Calculated properties

Compound; Symmetry; System; Functional; Remark; Result
monoclinic CoMn(PO₄)₂; P2₁/m, No. 11; -; r2SCAN+U; -; heat capacity per unit mass at constant volume and 298 K 0.642 J/(g K)
monoclinic Ge₇Si₉; Pm, No. 6; negative charge carriers (e⁻); r2SCAN + SOC; The undoped crystal's own electrons and holes change the coefficient by 10 μV/K or more up to 10¹⁸ per cm³ at 600 K and up to 10¹⁹ at 900 K, and the second set's often at heavier doping and lower temperature too. Those values hang on the gap, and on giving electrons and holes the same relaxation time. r2SCAN usually makes a gap too narrow. HSE06 gives these bands a gap of 0.95 eV; "Seebeck coefficient S at T = 300 K and doping concentration 1e+18 cm⁻³ -465 μV/K; Seebeck coefficient S at T = 300 K and doping concentration 1e+19 cm⁻³ -273 μV/K; Seebeck coefficient S at T = 300 K and doping concentration 1e+20 cm⁻³ -111 μV/K; Seebeck coefficient S at T = 300 K and doping concentration 1e+21 cm⁻³ -41 μV/K"
GeO; Pmn21; holes; HSE06 + SOC; -; "Seebeck coefficient S at T = 300 K and doping concentration 1e+18 cm⁻³ 464 μV/K; Seebeck coefficient S at T = 300 K and doping concentration 1e+19 cm⁻³ 270 μV/K; Seebeck coefficient S at T = 300 K and doping concentration 1e+20 cm⁻³ 104 μV/K; Seebeck coefficient S at T = 300 K and doping concentration 1e+21 cm⁻³ 28 μV/K"
monoclinic CeSe₂Br₂; C2/m, No. 12; -; r2SCAN+rVV10; -; "rms atomic displacement of cerium per Cartesian direction at 298 K 0.128 Å; rms atomic displacement of selenium per Cartesian direction at 298 K 0.165 Å; rms atomic displacement of bromine per Cartesian direction at 298 K 0.156 Å"